According to PBEsol ΔSCF on r2SCAN+rVV10 geometries, an I atom (bonded to Hf, and to Hf of the surface) of intact adsorbed HfI4 on fluorinated monoclinic HfO2(-111) with a surface F density of 18.3 × 10¹⁴ cm⁻² (coverage 0.76 × 10¹⁴ cm⁻²) (remark: its lab check passed, but had no case like this; the surface is metastable, as it has a lower form; at best metastable, as a reacted form is lower; a bond of the surface opens) has an I 3d5/2 binding energy (referenced to the vacuum level of the adsorbate-free surface, calibrated to one measured line) of 625.44 eV.

At the PBEsol ΔSCF on r2SCAN+rVV10 geometries level, an I atom (bonded to Hf) of intact adsorbed HfI4 on clean anatase-TiO2(101) slab (coverage 0.86 × 10¹⁴ cm⁻²) (remark: its lab check passed, but had no case like this) shows an I 3d5/2 binding energy (referenced to the vacuum level of the adsorbate-free surface, calibrated to one measured line) of 623.82 eV.